Calculated properties

According to PBEsol, Zr<sub>2</sub>TiGeO<sub>8</sub> (space group Cm, No. 8) ((010) plane strained biaxially by -3.6%) (remark: doubtful) has an electron effective mass of 4.18 m_e.

At the r2SCAN level, TiTa<sub>2</sub>Nb<sub>2</sub>Ru<sub>5</sub> (space group P4/mmm, No. 123) ((001) plane strained biaxially by +3%) shows a lattice constant a of 3.155 Å, a lattice constant c of 15.87 Å, a density of 11.57 g/cm³, a mean distance to the nearest neighbour of 2.713 Å, a shortest distance from Ru to its first shell of neighbours of 2.696 Å and a longest distance from Ru to its first shell of neighbours of 3.155 Å.

At the PBE+D3(BJ) level, ordered W<sub>0.75</sub>Mo<sub>0.25</sub>Se<sub>2</sub> (space group Imm2, No. 44) ((010) plane strained biaxially by -0.75%) shows a hole mass (harmonic mean over directions) of 0.917 m_e, an energy relative to the unstrained cell of 1.702 meV/atom and a mean in-plane stress, positive in tension of -1.774 GPa.

At the PW91 level, AlCu (space group R-3m, No. 166) shows a lowest optical phonon at the zone centre (negative if imaginary) of 174.7 cm⁻¹.

According to GFN1-xTB (tight binding), wurtzite CuCl (space group P63mc) (+0.5% biaxial strain in the (0001) plane) has a computed band gap of 1.79 eV. Experimentally, unstrained CuCl (F-43m) has a band gap of 3.4 eV (0 K).

At the PBEsol level, an atomically thin sheet of SnO (remark: doubtful) shows a hole mass (harmonic mean over directions) of 5.083 m_e.

According to PBE, KLaZr<sub>2</sub>O<sub>6</sub> (space group I-42m, No. 121) ((100) plane strained biaxially by +3%) has a hole mass (harmonic mean over directions) of 1.323 m_e.

According to LDA (VWN), BAl<sub>2</sub>N<sub>3</sub> (space group P3m1, No. 156) has a computed band gap of 3.01 eV.